Simulation summary

formula & symmetry & method & volume [Å3/atom] \\
\hline
SnSi₅C₆ & P3m1 & PBE & 11 \\
rhombohedral perovskite BiAlO₃ & - & PBEsol & 11 \\
B₂NAs & R3m & PBE & 10 \\
ordered MoSe₀.₇₅Te₁.₂₅ & P3m1 & rev-vdW-DF2 & 23 \\